HSE06+BSE run on trigonal ordered CuGa0.5Al0.5O2 (P-3m1, no. 164), at 12 GPa finished: binding energy of the lowest direct exciton = 0.380 eV, energy of the lowest bright exciton = 3.575 eV, refractive index at 589 nm with excitons = 2.495
HSE06 run on orthorhombic ordered Cd0.4Hg0.6S0.6Se0.4 (Imm2, no. 44), +2.4% biaxial strain in the (001) plane finished: volume = 27.5 Å³/atom